## overall reaction RuCl4 (g) → Ru (s) + 2 Cl2 (g)
ωB97M(2) with measured sublimation enthalpies results
remark: the same calculation in ωB97M-V missed its lab check
enthalpy change of the reaction at 298 K: 1.38 eV